With DFT (r2SCAN), we obtain for the Ru_Mo-H_i pair in Mo [Im3̄m] (supercell of 108 sites, pair distance 4.76 Å, 1 shared host neighbour, H with 4 neighbouring Mo) (remark: not checked against measurements) a binding energy E_b (positive values indicate an attractive interaction) of 0.021 eV.
With PBEsol on rescaled r²SCAN geometries, we obtain for the F-N complex (off-center substitutional F at the Ru site, interstitial N) in Ru [P6₃/mmc] (96-site supercell, F–N distance 3.54 Å, no shared host neighbors, F coordinated by 3 Ru and N by 6 Ru) (remark: not checked against measurements; may include binding to the vacancy beside F; the interaction reaches far, so further shells and periodic images may matter) a binding energy E_b (positive values indicate an attractive interaction) of 0.384 eV.
Calculations on the oxygen-sulfur complex with each atom occupying its own iridium vacancy in an off-centre position in Ir [Fm3̄m] (108-atom supercell, d(O–S) = 3.86 Å, site separation 3.85 Å, no common host neighbours, O coordinated by 3 Ir, S by 4 Ir) with DFT (r2SCAN) (remark: this method missed its lab check on indium's pairs in Cu and Ag; may include binding to the vacancies beside the guests) yield a binding energy E_b (positive values indicate an attractive interaction) of 0.186 eV.
With DFT (r2SCAN), we obtain for a pair of substitutional Co and S atoms on the Cu sublattice of Cu [Fm3̄m] (108-site supercell, pair separation 4.39 Å, lattice-site separation 4.37 Å, 2 common host neighbors) (remark: this method missed its lab check on indium's pairs in Cu and Ag; a lower filling of the d orbitals may be missing) a binding energy E_b (positive values indicate an attractive interaction) of 0.012 eV.
With RPBE on rescaled r²SCAN geometries, we obtain for interstitial C paired with interstitial O in cobalt [Fm$\bar{3}$m, No. 225] (108-site cell, pair distance 2.58 Å, 2 common host neighbours, C and O with 6 and 6 Co neighbours respectively, moments antiparallel) (remark: not checked against measurements) a binding energy E_b (positive values indicate an attractive interaction) of -0.138 eV.
Calculations on the O–O complex, with each O sitting off-centre in its own Ni vacancy, in NiSi [Pnma] (MnP type structure, 96-site supercell, 2.24 Å apart, on lattice sites 3.85 Å apart, sharing 2 host neighbours, each O beside 3 Si) with DFT (r2SCAN) (remark: not checked against measurements; may include binding to the vacancy beside O) yield a binding energy E_b (positive values indicate an attractive interaction) of 0.510 eV.